First-principles data

With r²SCAN, we obtain for a neutral Sb-on-Se antisite (3-fold site) in a sheet of Sb2Se3 (35-atom cell) (remark: doubtful) a WF of 5.32 eV.